rev-vdW-DF2 predicts that PtRb₆Te in Amm2 has a density of 3.28 g/cm³, an energy above competing phases of 85 meV/atom and a states at Fermi level of 0.31 per eV per atom.
r²SCAN+rVV10 gives VTi₂GaO₈ in Cmcm a volume of 10.2 Å³/atom.
r²SCAN gives Zn2SiO4 in Fddd a mean surface energy of the equilibrium shape of 0.82 J/m², a share of the equilibrium shape on its main form of face of 48 %, a flatness of the equilibrium shape of 1.22, an elongation of the equilibrium shape of 1.03 and a formation energy of a 5 nm particle of -2.108 eV per atom.
r²SCAN predicts that SnO grown in a hydrogen ambient (10^−2 bar, 300 °C, anion share 1) with Tl at a doping level of 10^18.5 cm⁻³ and given a post-growth anneal at 250 °C (remark: hydrogen from H2 or its compound with the anion, whichever gives it the lower chemical potential) has a log10 of the holes per cm³ of 19.36, a log10 of the solubility per cm³ of 19.32 and a supersaturation of -0.115 eV.